Computed values

Pd8AgZn2 [C2/m] by DFT (PBEsol) → formation energy from the elements -0.2 eV/atom
LaRuFeP2 [I-4m2], (100) surface, 7.8 Å film by mTASK → E_vac − EF 3.6 eV
Ru2RhCo3Al6 [P1, triclinic], Ga_{Co} center (site 1 of 3), substituted fraction x = 1/9 by DFT (PBEsol) → near-Fermi-level density of states (DOS, window half-width ≈ 0.4 eV) 0.330 states/eV per atom, total spin magnetic moment of the cell 0.006 μ_B, largest single-site spin moment (m_max) 0.093 μ_B, spin polarization P close to the Fermi level -0.03 %
Sc2W2C3 [C2/m, monoclinic] by MACE-MPA-0 (machine-learned potential) → mean atomic volume 13 Å³ per atom
ordered InP0.375As0.625 [R3m, rhombohedral], neutral V_{As} center (site 5 of 5), 48-atom supercell, elemental reference states by DFT (LDA) (remark: doubtful: it includes the strain energy of another functional's geometry) → E_form 2.6 eV
BaScAuSe3 [P2_1/m, monoclinic] by DFT (r2SCAN) → hole eff. mass (directional harmonic avg.) 0.392 mₑ
Fe7Ni3, (100) film, about 13 Å thick ({110} on the underlying cubic axes), with Co for the outermost Fe by hybrid DFT (HSE06) → net spin moment 2.2 μB per atom
Ba3Sr, (001) film, about 14 Å thick ({110} on the underlying cubic axes), with Hg for the outermost Ba by hybrid DFT (HSE06) → theoretical bandgap 0.0 eV
In4Ga3As2Sb5 [P1], neutral In vacancy (site 2 of 4), 28-atom cell by r²SCAN-L → near-Fermi-level density of states (DOS, window half-width ≈ 0.4 eV) 0.450 states/eV per atom
Mg2TeS5 [C2/c] by revTPSS → near-Fermi-level density of states (DOS, window half-width ≈ 0.4 eV) 0.165 states/eV per atom
manganese sulfide (MnS) [Cmc2_1, orthorhombic], N_{S} center, substituted fraction x = 1/16 by hybrid DFT (HSE06) → theoretical widest band gap in the vicinity of the Fermi level 0.866 eV, theoretical gap between the highest occupied and lowest unoccupied levels 0.551 eV, total spin magnetic moment of the cell 1 μ_B, largest single-site spin moment (m_max) 4.082 μ_B
Hf2Ni2AlSb [I-42d] by TASK → theoretical bandgap 0.7 eV